Calculated properties

compound; space group; functional; lowest optical phonon at the zone centre (negative if imaginary) [cm⁻¹]
CuMo₂Rh; P4mm; PET-OMat-S (machine-learned potential); -67.23